Calculated properties

Task: estimate the r²SCAN+rVV10 result for RbPb2YCl8 (space group P2/m).
Answer: Rb-site Vzz 2.91 ×10²¹ V/m², EFG asymmetry (Rb) 0.18, magnitude of CQ(Rb) 9.40 MHz, Rb NQR frequency ν_NQR (highest line) 4.73 MHz, Pb-site Vzz 10.2 ×10²¹ V/m² and EFG asymmetry (Pb) 0.99

Q: What does DFT-r2SCAN give for tetragonal Ni2UB2C (space group I4/mmm)?
A: The Ni-site Vzz is 1.16 ×10²¹ V/m², the EFG asymmetry (Ni) is 0.06, the magnitude of CQ(Ni) is 4.56 MHz, the Ni NQR frequency ν_NQR (highest line) is 2.28 MHz, the B-site Vzz is -0.90 ×10²¹ V/m² and the EFG asymmetry (B) is 0.08.

Task: estimate the DFT-r2SCAN result for orthorhombic Zn4RhNiLa2 (space group Amm2).
Answer: Ni-site Vzz 8.51 ×10²¹ V/m², EFG asymmetry (Ni) 0.20, magnitude of CQ(Ni) 33.3 MHz, Ni NQR frequency ν_NQR (highest line) 16.8 MHz, Rh-site Vzz 16.2 ×10²¹ V/m² and EFG asymmetry (Rh) 0.57

Q: What does DFT-r2SCAN give for LiPd6Si4 (space group P-6m2)?
A: The Li-site Vzz is -0.03 ×10²¹ V/m².

Task: estimate the DFT-r2SCAN result for TiTaAl (space group Pnma).
Answer: Ti-site Vzz -2.48 ×10²¹ V/m², EFG asymmetry (Ti) 0.18, magnitude of CQ(Ti) 14.8 MHz, Ti NQR frequency ν_NQR (highest line) 3.16 MHz, Ta-site Vzz 6.68 ×10²¹ V/m² and EFG asymmetry (Ta) 0.41

Task: estimate the r²SCAN+rVV10 result for PdNF (space group P-1).
Answer: N-site Vzz -4.58 ×10²¹ V/m², EFG asymmetry (N) 0.03, magnitude of CQ(N) 2.26 MHz, N NQR frequency ν_NQR (highest line) 1.71 MHz, F-site Vzz 12.1 ×10²¹ V/m² and EFG asymmetry (F) 0.59

Task: estimate the DFT-r2SCAN result for tetragonal Os2LuSi2 (space group I4/mmm).
Answer: Lu-site Vzz -22.1 ×10²¹ V/m², EFG asymmetry (Lu) 0.00, magnitude of CQ(Lu) 1865 MHz, Lu NQR frequency ν_NQR (highest line) 400 MHz, Si-site Vzz 1.08 ×10²¹ V/m² and EFG asymmetry (Si) 0.00

Task: estimate the r²SCAN+U result for orthorhombic Pu2CoCdO8 (space group Cmmm).
Answer: Cd-site Vzz -14.8 ×10²¹ V/m², EFG asymmetry (Cd) 0.46, Co-site Vzz -7.99 ×10²¹ V/m², EFG asymmetry (Co) 0.64, magnitude of CQ(Co) 81.2 MHz and Co NQR frequency ν_NQR (highest line) 16.6 MHz

Q: What does DFT-r2SCAN give for hexagonal Al3CuY3Ge2 (space group P-62m)?
A: The Y-site Vzz is 2.04 ×10²¹ V/m², the EFG asymmetry (Y) is 0.16, the Cu-site Vzz is -1.51 ×10²¹ V/m², the EFG asymmetry (Cu) is 0.00, the magnitude of CQ(Cu) is 8.01 MHz and the Cu NQR frequency ν_NQR (highest line) is 4.01 MHz.

Task: estimate the DFT-r2SCAN result for LaYbSn (space group I4/mmm).
Answer: La-site Vzz 4.61 ×10²¹ V/m², EFG asymmetry (La) 0.00, magnitude of CQ(La) 23.0 MHz, La NQR frequency ν_NQR (highest line) 4.92 MHz, Sn-site Vzz -1.12 ×10²¹ V/m² and EFG asymmetry (Sn) 0.00

Q: What does r²SCAN+rVV10 give for Rb2SiCl5F (space group I4mm)?
A: The Rb-site Vzz is 2.04 ×10²¹ V/m², the EFG asymmetry (Rb) is 0.13, the magnitude of CQ(Rb) is 6.58 MHz, the Rb NQR frequency ν_NQR (highest line) is 3.30 MHz, the Si-site Vzz is -2.51 ×10²¹ V/m² and the EFG asymmetry (Si) is 0.00.

Task: estimate the DFT-r2SCAN result for monoclinic Zn4Ag2Sc3 (space group C2/m).
Answer: Ag-site Vzz 13.3 ×10²¹ V/m² and EFG asymmetry (Ag) 0.01